DFT results

crystal & space group & theory & remark & photon energy hν at the 1 per micron onset of direct absorption [eV] & theoretical blueshift of the absorption onset from the bandgap [eV] & photon energy hν at the 10 per micron onset of direct absorption [eV] & α at 589 nm (direct transitions only) [per μm] & limiting efficiency of a 0.5-micrometre-thick solar cell based on the direct absorption spectrum [%] \\
\hline
MgVP2O7 & P21/c & r²SCAN+U shifted to the HSE06 gap & - & 4.69 & 0.58 & 8.04 & 0.00 & 0.0 \\
triclinic C$_{22}$H$_{28}$N$_2$NiO$_{10}$ & No. 2 & r²SCAN+rVV10 shifted to the HSE06 gap & - & 3.88 & 0.45 & 4.36 & 0.00 & 0.2 \\
monoclinic Br$_4$Cl$_2$K$_2$Th & No. 12 & r²SCAN+rVV10 shifted to the HSE06 gap & - & 5.61 & 0.23 & 5.73 & 0.00 & 0.0 \\
orthorhombic ClSTm & No. 59 & r²SCAN+rVV10 shifted to the HSE06 gap & 4f levels left out & 4.53 & 0.63 & 4.60 & 0.00 & 0.0 \\
ZnAlF5 & C2/c & r²SCAN shifted to the HSE06 gap & - & 8.74 & 0.71 & 9.29 & 0.00 & 0.0 \\
hexagonal EuK$_3$O$_7$Si$_2$ & No. 194 & r²SCAN shifted to the HSE06 gap & - & 3.53 & 0.02 & 8.65 & 0.00 & 0.9 \\
TiBrCl3 & Pmn21 & r²SCAN+rVV10 shifted to the HSE06 gap & - & 4.16 & 0.10 & 4.23 & 0.00 & 0.0 \\
triclinic Rb$_2$Ni(H$_2$P$_2$O$_7$)$_2$·2H$_2$O & No. 2 & r²SCAN+U shifted to the HSE06 gap & - & 6.79 & 0.53 & 7.62 & 0.00 & 0.0 \\
Rb2NaSnOF5 & I4mm & r²SCAN shifted to the HSE06 gap & - & 4.74 & 0.11 & 7.33 & 0.00 & 0.0 \\
K2NaGa3F12 & R-3m & r²SCAN shifted to the HSE06 gap & - & 8.10 & 0.30 & 8.92 & 0.00 & 0.0 \\
orthorhombic S$_3$SeSnSr$_2$ & No. 40 & r²SCAN+rVV10 shifted to the HSE06 gap & - & 3.38 & 0.19 & 3.57 & 0.00 & 1.7 \\
triclinic C$_{11}$H$_8$Cl$_2$N$_2$O$_2$ & No. 2 & r²SCAN+rVV10 shifted to the HSE06 gap & - & 4.52 & 1.00 & 4.62 & 0.00 & 0.1 \\
trigonal Cs$_2$HfF$_6$ (caesium hexafluorohafnate) & No. 164 & r²SCAN shifted to the HSE06 gap & - & 9.75 & 0.17 & 9.95 & 0.00 & 0.0 \\
tetragonal ZnPt(CN)$_4$ (zinc platinocyanide) & No. 132 & r²SCAN shifted to the HSE06 gap+SOC & - & 5.25 & 0.05 & 5.25 & 0.00 & 0.0 \\
trigonal AlF$_6$GaZn & No. 149 & r²SCAN shifted to the HSE06 gap & - & 5.74 & 0.20 & 5.89 & 0.00 & 0.0 \\
tetragonal Li$_2$S$_4$SiSr & No. 121 & r²SCAN shifted to the HSE06 gap & - & 4.86 & 1.08 & 5.11 & 0.00 & 0.0 \\
rhombohedral Bi$_2$CdO$_6$Zr & No. 146 & r²SCAN shifted to the HSE06 gap+SOC & - & 3.79 & 0.11 & 3.86 & 0.00 & 0.3 \\
Ba2FeNbO6 & P-3m1 & r²SCAN+U shifted to the HSE06 gap & - & 3.40 & 0.40 & 3.94 & 0.00 & 1.8 \\
monoclinic C$_{18}$H$_{18}$N$_2$S$_2$ & No. 9 & r²SCAN+rVV10 shifted to the HSE06 gap & - & 3.97 & 0.22 & 4.28 & 0.00 & 0.1 \\
triclinic B$_2$FeLi$_3$O$_6$ & No. 2 & r²SCAN+U shifted to the HSE06 gap & - & 4.23 & 0.05 & 4.59 & 0.00 & 0.0 \\
K2LaAcS4 & P2/m & r²SCAN+rVV10 shifted to the HSE06 gap & - & 3.76 & 0.18 & 3.92 & 0.00 & 0.4 \\
rhombohedral BaF$_6$Se & No. 166 & r²SCAN shifted to the HSE06 gap & - & 5.56 & 0.11 & 5.57 & 0.00 & 0.0 \\
C3H8NO6PZn & P21/c & r²SCAN+rVV10 shifted to the HSE06 gap & - & 6.99 & 0.22 & 7.72 & 0.00 & 0.0 \\
PbFCl-type gadolinium oxide chloride & - & r²SCAN shifted to the HSE06 gap & - & 6.31 & 0.16 & 6.51 & 0.00 & 0.0 \\